First-principles data

monoclinic HfO$_{2}$ in P2$_{1}$/c, F substituting for O (FO), charge 0, spin 1/2, on the O site with 3 Hf at a mean 2.08 Å, about C1 symmetry, nucleus: Hf with 6 O at 2.07 to 2.27 Å and 1 F at 2.21 Å, with the most spin | DD-PBE0 on HSE06 geometries (remark: hardly checked against measurements for such a metal; the orbital term is left out, and may be large; the isotropic part lacks core polarization) | isotropic ¹⁷⁷Hf hyperfine coupling a -9.84 MHz | axial ¹⁷⁷Hf hyperfine coupling b (A∥ = a + 2b) 7.38 MHz